Computed values

compound	symmetry	system	theory	remark	result
orthorhombic MgZn3O4	Pmm2	-	PBE+U	doubtful	hole mass (harmonic mean over directions) 0.740 m_e
Mg3ZnS4	Pm-3m	-1.5% biaxial strain in the (001) plane	PBEsol	-	density 3.330 g/cm³; mean distance to the nearest neighbour 2.531 Å; shortest distance from Mg to its first shell of neighbours 2.531 Å; longest distance from Mg to its first shell of neighbours 2.593 Å; strain normal to the (001) plane 0.912 %